r²SCAN gives CGeSi in C2/m an avg. NN distance at the C site (4 neighbors) of 1.902 angstrom.
r²SCAN gives C1 Ge2 Si2 in Cm an avg. NN distance at the C site (4 neighbors) of 2.023 angstrom.